Compound  Space group  System  experiment  Functional  ΔH<sub>f</sub> [eV/atom]
Ni2PdP  Cmcm  -  -  r2SCAN meta-GGA  -0.5
ordered Ba<sub>0.875</sub>Sr<sub>0.125</sub>WN<sub>3</sub>  P1, #1  -  -  HSE06 hybrid DFT  -0.6
Ba<sub>2</sub>Ni<sub>2</sub>Ga  R-3m, #166  -  -  vdW-DF-cx  -0.3
Cu<sub>4</sub>FeS<sub>4</sub>  I-42m, #121  -  -  r2SCAN meta-GGA  -0.4
ZnAlON  Pca21  -  -  r2SCAN+rVV10  -1.7
ScAl<sub>7</sub>V<sub>24</sub>O<sub>72</sub>  P-1, #2  -  -  r2SCAN meta-GGA  -2.7
CaS<sub>3</sub> (calcium trisulfide)  P-42<sub>1</sub>m, #113  -  -  r2SCAN meta-GGA  -1.1
ellisite (Tl<sub>3</sub>AsS<sub>3</sub>)  -  -  -  r2SCAN meta-GGA  -0.4
Ho<sub>2</sub>NiIn  Cmcm, #63  -  -  r2SCAN meta-GGA  -0.5
ordered Ba<sub>0.125</sub>Sr<sub>0.875</sub>Nb<sub>2</sub>O<sub>4</sub>  Cm, #8  -  -  r2SCANh  -2.9
Ni<sub>7</sub>O<sub>8</sub>  Fm-3m, #225  -  -  r2SCAN+U+rVV10  -1.2
Zr2TcIn  P4/mmm  -  -  r2SCAN meta-GGA  -0.5
ordered Hf<sub>0.75</sub>Ti<sub>0.25</sub>C  Pm-3m, #221  -  -  r2SCAN meta-GGA  -1.0
Sc<sub>2</sub>Ni<sub>3</sub>Ge<sub>5</sub>  Ibam, #72  -  -  r2SCAN meta-GGA  -0.5
Tm<sub>2</sub>AlTe  Cmcm, #63  -  -  r2SCAN meta-GGA  -1.0
CsAu<sub>2</sub>Bi<sub>2</sub>  C2/m, #12  -  -  r2SCAN+rVV10  -0.2
BeZnSi2As4  I-4  -  -  HSE06 hybrid DFT  -0.3
Bi4Te5Se  Cm  -  -  r2SCAN+rVV10  -0.3
Sc<sub>2</sub>FeAl<sub>4</sub>Si<sub>2</sub>  I4/mmm, #139  -  -  r2SCAN meta-GGA  -0.5
Y8Sc7SbO24  P1  no spin  -  r2SCAN0  -3.7
TiVC<sub>2</sub>  R-3m, #166  -  -  r2SCAN meta-GGA  -0.8
CrB-type ZrAl  Cmcm, #63  -  formation enthalpy -85 kJ/mol  r2SCAN meta-GGA  -0.5
TiAuAl<sub>2</sub>  P4/mmm, #123  -  -  r2SCAN+rVV10  -0.5
ordered Mg<sub>0.9375</sub>Zn<sub>0.0625</sub>Se<sub>0.5</sub>S<sub>0.5</sub>  Fmm2, #42  -  -  r2SCANh  -1.5